1. AsP₃Sb₂ (Cm, No. 8): r²SCAN+D3(BJ) (remark: doubtful: the gap is so narrow that the bands may be inverted) electron effective mass m* 0.23 m_0
2. GeI₂La₂ (R3̄m, No. 166), sheet, 3L: r²SCAN+D3(BJ)-ATM electron effective mass m* 0.31 m_0
3. Ba3CaSe4 (Cmmm): r2SCAN meta-GGA (remark: doubtful) electron effective mass m* 0.43 m_0
4. TeSePtS6 (Cm): r²SCAN+D3(BJ) electron effective mass m* 0.56 m_0
5. As₂Na₂Th (P3̄m1, No. 164): GGA-PBEsol electron effective mass m* 0.52 m_0
6. AsO₆PbV (P312, No. 149): HSE06 hybrid DFT (remark: doubtful) electron effective mass m* 1.26 m_0
7. F₈MgSb₂ (C2/m, No. 12), sheet, 1-layer-thick film: PBEsol+D3(BJ) (remark: doubtful) electron effective mass m* 1.84 m_0
8. AsGa₂P (Pmc2₁, No. 26): GGA-PBEsol electron effective mass m* 0.15 m_0
9. Al₂BGaInP₅ (Cm, No. 8): GGA-PBEsol (remark: doubtful: the gap is so narrow that the bands may be inverted) electron effective mass m* 0.18 m_0
10. Al₄CdP₄S (Cm, No. 8): PBEsol+D3(BJ) (remark: doubtful) electron effective mass m* 0.35 m_0
11. Se₂Zr (R3̄m, No. 166), sheet, 2L: vdW-DF-cx (remark: doubtful) electron effective mass m* 0.37 m_0
12. TeAsCl (P3m1): rVV10 electron effective mass m* 0.20 m_0
13. Ba2SrCaP2O (Immm): r2SCAN meta-GGA electron effective mass m* 0.26 m_0
14. Sr6Te2SeI6 (C2/m): rMS-RPBEl (remark: doubtful) electron effective mass m* 0.72 m_0
15. AgBC4P2N2 (Cmm2): MVS electron effective mass m* 2.45 m_0
16. Bi₂BrI₅ (P1, No. 1): r2SCAN meta-GGA electron effective mass m* 0.63 m_0